Ca2RuRhO6 (C2/m), (110) surface, 5.9 Å film
functional: DFT (r2SCAN)
remark: doubtful: it includes the strain energy of another functional's geometry
surface energy: 1.61 J/m^2

CsSnS3, thin (110)-oriented layer, ~7 Å thick, outermost S replaced by Se
functional: DFT (r2SCAN)
IP: 5.27 eV

Mg4HfAg5 (P4/mmm), (110) surface, 9.0 Å film
functional: hybrid DFT (HSE06)
remark: doubtful: it includes the strain energy of another functional's geometry
surface energy: 1.05 J/m^2

La3Y2, thin (10-11)-oriented layer, ~9 Å thick ({733} of the parent cubic lattice)
functional: hybrid DFT (HSE06)
work function Φ: 3.12 eV